{"formula": "otherwise H-covered Si(110)", "case": "band of the Ge-Si stretch of SiH3 bonded to Ge (one mode per cell) at the reacting site after the step Si2H6(g) → SiH3* + SiH3* (at two bonded surface atoms (bare Si and bare Ge)), 1.3 nm² cell", "xc": "rev-vdW-DF2", "remark": "the product may have lower forms", "average bond length for the stretching mode [Å]": 2.412}
{"formula": "adsorbate-free amorphous Al2O3", "case": "one impact of a neutral 15 eV Ar atom, θ = 0°, impact point 0.1 Å from the topmost atom, O, trajectory 0.10 Å from top-level O and 1.49 Å from Al lying 0.5 Å beneath the top, T = 0 K, depth measured downward from the host's top atom, negative above it", "xc": "r²SCAN molecular dynamics", "remark": "the total energy wasn't well conserved; one trajectory, not a mean; a learned potential made the glass", "ΔE_pot at 348.9 fs [eV]": 5.46}
{"formula": "bare tetragonal SrTiO3(001), TiO2-ended", "case": "ordered monolayer of the sulfonic acid C4H10O3S (R-SO3H → RSO3* + H*, R = butyl, H* on a surface anion), Γ = 3.3 molecules nm⁻², 1/cell", "xc": "rev-vdW-DF2", "number of gauche defects in the tails [per cell]": 0, "average number of bonds anchoring the adsorbate to the surface [per molecule]": 2, "mean O_ads–Ti_surf bond length [Å]": 2.05}
{"formula": "a free-standing (111) film of 6 cation layers cut from polar orthorhombic (Pca21) HfO2", "case": "polar axis c, 1×2 cell, with 2 × (OH⁻ added on the positive face and H⁺ added on the negative face), doped with 1 Si for Hf per 90 Å² cell, dopants in the middle layers", "xc": "r²SCAN+rVV10", "remark": "not checked against measurements", "energy to dissolve Si, consuming low cristobalite and producing monoclinic HfO2 [eV per Si]": 2.179}
{"formula": "cyclo[CCHCHCHCHCH] adsorbed on the mixed Si/Ti termination of C54-TiSi2(131), axes labelled a < b < c", "xc": "r²SCAN+rVV10//rev-vdW-DF2", "remark": "the same calculation in rev-vdW-DF2 missed its lab check", "formation energy w.r.t. CH4(g) + H2(g) [eV]": 6.18}
{"formula": "wurtzite AlN", "sg": "P63mc", "case": "Si on Al's site next to Ti on Al's site, in its lowest form at each charge", "xc": "HSE06", "remark": "not checked against measurements", "relaxation volume in charge state 0 [Å^3]": 3.3, "rate of change of formation energy with (001) in-plane biaxial tensile strain at charge 0 [meV/%]": -142, "dE_f/dε for uniaxial stress ∥ [100] (ε > 0 in tension, q = 0, min. over orientations) [meV/%]": -70, "strain derivative of the defect formation energy for uniaxial stress along [100] (tensile strain positive), charge state 0, maximum over defect orientations [meV/%]": -38}
{"formula": "β-Si3N4(0001) with 6.0 NH2 and 6.0 NH per nm²", "case": "band of the antisymmetric C-H stretch of CH3 bonded to N (the lower in wavenumber of 2 such; 2 modes per cell) at the reacting site after the step N-Hf(NH2)(NMe2)2* + NH3 → N-Hf(NH2)2(NMe2)* + HNMe2 (earlier: Hf(NMe2)4 binds at N-H and loses NMe2 as HNMe2, then NH3 replaces the grafted group's NMe2 with NH2, releasing HNMe2), 1.5 nm² cell", "xc": "PBEsol", "remark": "such values missed their lab check in r2SCAN+rVV10; another conformer than in r2SCAN+rVV10; the product may have lower forms", "harmonic band position averaged over modes with intensities as weights [cm⁻¹]": 2876}
{"formula": "c-boron nitride", "case": "Al_i, at the global minimum of its migration energy profile", "xc": "HSE06", "remark": "not checked against measurements", "trace of the relaxation volume tensor for q = +3, E_F at the VBM [Å^3]": 15.9, "defect relaxation volume in charge state +3 at E_F = E_CBM [Å^3]": 17.5}
{"formula": "aqueous conversion of [Hg(SO4)2(H2O)4]²⁻ (octahedral, singlet, ligand bound by 2 sulfuryl O) to [Hg(SO4)2(H2O)2]²⁻ (seesaw, singlet, ligand bound by 2 sulfuryl O)", "case": "balanced by liquid water; ligand, in any protonation state: sulfate", "xc": "ωB97M-V/SMD//B3LYP-D4 with no outer waters", "remark": "not checked against measurements", "standard Gibbs free energy change at 25 °C [kJ/mol]": -5.8}
{"formula": "monoclinic ZrO2", "sg": "P21/c", "case": "Ga on Zr's site next to Ta on Zr's site, charge -1, spin 1/2, about C1 symmetry, nucleus: Zr with 7 O at 2.06 to 2.33 Å, 3.27 Å from the atom with the most spin", "xc": "PBEsol on HSE06 geometries", "N↑ − N↓ in the atom's Voronoi cell [electrons]": 0.086}
{"formula": "reaction (Cp)* → cyclo[CCHCHCHCH]* + H* on Si-terminated MnP-type RhSi(011) (axes b < a < c) precovered with 12.6 Si per nm²", "case": "1.58 nm² surface supercell", "xc": "rev-vdW-DF2", "remark": "the barrier may be too high, as the path starts above the reactants' lowest state; the surface itself rearranges; the search may have missed a lower arrangement of the layer", "C-H separation at the saddle point for the dissociating bond [Å]": 1.39, "absolute value of the transition-state imaginary frequency, frozen slab [cm⁻¹]": 894, "net Bader charge of the adsorbate at the transition state [e]": -1.36, "change in forward activation energy on including zero-point energy [eV]": -0.20}
{"formula": "C", "sg": "Fd-3m", "case": "Ni on C's site, charge +1, spin 1/2, about C2v symmetry, nucleus: C with 4 C at 1.47 to 1.55 Å, 2.59 Å from the atom with the most spin, mean of 2 alike", "xc": "r²SCAN on HSE06 geometries", "N↑ − N↓ in the atom's Voronoi cell [electrons]": 0.011}
{"formula": "a-InGaZnO (In:Ga:Zn = 2:1:3)", "case": "O atom (bonded to 1 In and 3 Zn at 1.94 to 2.16 Å), quenched, defect-free, sample ID 3", "xc": "LAK on r²SCAN geometries", "remark": "such values missed their lab check; a learned potential made the glass; the sign means little, as η is near 1", "¹⁷O quadrupole coupling constant (C_Q) [MHz]": 1.73}
{"formula": "amorphous In-Zn oxide (In:Zn = 1:3)", "case": "O atom (bonded to 1 In and 3 Zn; 3.80 Å from the defect) at an O vacancy (charge 0; the missing O was bonded to 2 In and 1 Zn; nearest metals Zn at 1.2 Å, In at 1.9 Å, In at 2.1 Å, Zn at 3.2 Å and Zn at 3.4 Å)", "xc": "HSE06 on r²SCAN geometries", "remark": "such values missed their lab check; a learned potential made the glass; the sign means little, as η is near 1", "¹⁷O quadrupole coupling constant (C_Q) [MHz]": 1.47}
{"formula": "α-cristobalite SiO2(101) with 4.9 single silanols per nm²", "case": "band of the O-H stretch of OH bonded to Hf (one mode per cell) at the reacting site after the step O-Hf(OMe)3* + H2O → O-Hf(OH)(OMe)2* + MeOH (earlier: Hf(OMe)4 monomer binds at O-H and loses OMe as MeOH), 1.6 nm² cell", "xc": "r²SCAN+rVV10", "remark": "the product may have lower forms", "average bond length for the stretching mode [Å]": 0.962, "axial component of the bond's Cartesian interatomic force constant [eV/Å²]": 49.9}
{"formula": "bond scission in MoOBr* yielding MoBr* + O* on Si-terminated Mo3Si(110) after adsorption of an additional 17.7 Si atoms nm⁻²", "case": "1.35 nm² surface supercell", "xc": "rev-vdW-DF2", "remark": "this method puts whole depositions too far uphill; the surface itself rearranges; an adsorbed state may be short-lived; the search may have missed a lower arrangement of the layer", "Δ_rE for separately adsorbed species [eV]": -0.92}